First-principles data

PBEsol gives CeY2In3 (space group #123) an average DOS within approximately ±0.4 eV of the Fermi level of 1.899 states/eV per atom, a DOS spin polarization near E_F of 31.28 % and a highest spin moment of any atom of 0.547 μB.
r²SCAN gives a neutral Nb vacancy (VNb) in NbMoSi (space group #62) (24-atom simulation cell) an average DOS within approximately ±0.4 eV of the Fermi level of 0.570 states/eV per atom.
LDA gives Ba2SnBiO6 (space group Fm-3m) an average DOS within approximately ±0.4 eV of the Fermi level of 0.108 states/eV per atom.
GFN1-xTB (tight binding) gives a neutral Ge-on-Si antisite in GeSiC3 (space group Cm) (50-atom cell) an average DOS within approximately ±0.4 eV of the Fermi level of 0.072 states/eV per atom.